{"formula": "RhPt2AlGa", "sg": "Cmmm", "xc": "DFT (r2SCAN)", "longest center-to-vertex distance in the Al coordination polyhedron [angstrom]": 2.586}
{"formula": "Al4Se4TeS", "sg": "Pmm2", "case": "-3% biaxial strain in the (100) plane", "xc": "DFT (r2SCAN)", "longest center-to-vertex distance in the Al coordination polyhedron [angstrom]": 2.556, "strain perpendicular to the (100) plane [%]": 1.130}
{"formula": "CoNiAl12", "sg": "P-1", "case": "+2.4% uniaxial strain along [001]", "xc": "DFT (r2SCAN)", "longest center-to-vertex distance in the Al coordination polyhedron [angstrom]": 3.029}
{"formula": "Al5As4Sb", "sg": "Imm2", "case": "+1.2% biaxial strain in the (001) plane", "xc": "hybrid DFT (HSE06)", "longest center-to-vertex distance in the Al coordination polyhedron [angstrom]": 2.654, "strain perpendicular to the (001) plane [%]": -1.144}